First-principles data

UFe3B2 (space group P6/mmm)
functional: r2SCAN meta-GGA
density: 10.87 g/cm³
energy above competing phases: 60 meV/atom
cohesive energy: 5.55 eV/atom
states at Fermi level: 0.63 per eV per atom

LuSI (space group R-3m)
functional: HSE06 hybrid DFT
calculated least direct gap: 3.95 eV

CuTh2AsN2 (space group P63/mmc), temperature: 300
functional: r2SCAN meta-GGA
share of the heat-carrying phonons' scattering that is by four-phonon collisions at 300 K by the Boltzmann equation in r2SCAN: 17 %
free path beyond which half of the heat is carried at 300 K by the Boltzmann equation in r2SCAN: 11.5 nm

RbYTe2 (space group P63/mmc)
functional: a calculation of effective masses (r2SCAN on HSE06's structure, without spin-orbit coupling)
hole mass in the lightest direction: 0.44 mₑ
hole mass in the heaviest direction: 37.45 mₑ
density-of-states mass of the holes: 2.01 mₑ
holes' distance to the next band at their edge: 0.00 eV
holes' least distance to the next band, among the states near their edge: 0.00 eV

IrSiAs3 (space group P21)
functional: r2SCAN meta-GGA
net magnetic moment: 0.00 μB per atom

Cs2Po2O5 (space group Amm2)
functional: HSE06 hybrid DFT
net magnetic moment: 0.00 μB per atom

KGaCr2O8 (space group C2/m)
functional: G0W0 with spin-orbit coupling
calculated band gap: 4.61 eV

Na2TlBO3 (space group Pmmn)
functional: r2SCAN meta-GGA
electronic permittivity by r2SCAN: 3.65